Computed values

| formula | case | theory | remark | result |
|---|---|---|---|---|
| surface-hydroxylated m-HfO₂(1̄11) (2.3 OH_t and 2.3 OH_br per nm²) | surface O atom (bonded to Hf, and to Si of the adsorbate; accepting an H bond from O; level with the adsorbate-free surface's top heavy atom) beside the adsorbed product of the step O-H* + SiH2(NEt2)2 → O-SiH2(NEt2)* + HNEt2, coverage 0.76 per nm² | HSE06 ΔSCF on r2SCAN+rVV10 geometries | its lab check passed, but had no case like this; the product may have lower forms | O 1s BE (vs. E_vac of the adsorbate-free surface, one-point calibration to experiment) 535.57 eV; E_B(O 1s) − E_B(substrate O 1s) 0.37 eV |
| a-Ta₂O₅ (4.7 OH/nm²) | surface O atom (bonded to 2 Ta; 2.0 Å below the adsorbate-free surface's top heavy atom) beside the adsorbed product of the step O-H* + O-AlMe2* → (O)2AlMe* + CH4 (earlier: AlMe3 monomer binds at O-H and loses Me as CH4), coverage 0.79 per nm² | r2SCAN ΔSCF on r2SCAN+rVV10 geometries | its lab check passed, but had no case like this; one small patch, and a learned potential made the glass; the surface is metastable, as it has a lower form; the product may have lower forms | O 1s BE (vs. E_vac of the adsorbate-free surface, one-point calibration to experiment) 534.92 eV; E_B(O 1s) − E_B(substrate O 1s) -0.31 eV; O 1s initial-state shift vs. the substrate line -0.41 eV; final-state component of the O 1s CLS (referenced to the substrate line) 0.10 eV |
| clean Ge(100)-p(2×2) with buckled dimers | O atom (bonded to C; O-C 1.16 Å) of intact adsorbed dicobalt hexacarbonyl tert-butylacetylene, coverage 0.78 per nm² | r2SCAN ΔSCF on r2SCAN+rVV10 geometries | its lab check passed, but had no case like this; partly dissociated, with a bond stretched by over 18% | O 1s BE (vs. E_vac of the adsorbate-free surface, one-point calibration to experiment) 537.06 eV |
| low-cristobalite SiO₂ (101) facet carrying trimethylsilyloxy groups at 2.4/nm² and OH at 2.4/nm² | O atom (in a molecule with no bond to the surface; bonded to P; accepting an H bond from O) of intact adsorbed BuPO3H2, coverage 0.61 per nm² | r2SCAN ΔSCF on r2SCAN+rVV10 geometries | its lab check passed, but had no case like this; one of several forms of this termination | O 1s BE (vs. E_vac of the adsorbate-free surface, one-point calibration to experiment) 535.84 eV; E_B(O 1s) − E_B(substrate O 1s) -1.43 eV; O 1s initial-state shift vs. the substrate line -1.13 eV; final-state component of the O 1s CLS (referenced to the substrate line) -0.30 eV |